{"formula": "the reaction Ru(cyclo[C(CHCH3)CHCHCHCH])* → Ru* + cyclo[C(CHCH3)CHCHCHCH]* on Ru(10-11)", "xc": "rev-vdW-DF2", "Ru-C distance in the transition state (breaking bond) [Å]": 2.32, "magnitude of the transition state's imaginary frequency (rigid slab) [cm-1]": 154, "net Bader charge on the adsorbate in the transition state [e]": -0.60, "zero-point correction to the forward barrier [eV]": -0.03}